Computed values

With r²SCAN, we obtain for LiUFe4P4 (Cmmm) (remark: doubtful: the cells may be in different spin or electronic states, so their differences needn't come from the stated change) a DOS near E_F (about ±0.4 eV) of 0.670 states/eV per atom and a formation energy referenced to the I4/mmm phases of UFe2P2 and LiFe2P2 of 35.01 meV per atom.
With r2SCAN+SOC, we obtain for Ir5Ta4Hf (P4/mmm, No. 123) (remark: doubtful: it includes the strain energy of another functional's geometry) a formation energy of -0.68 eV per atom.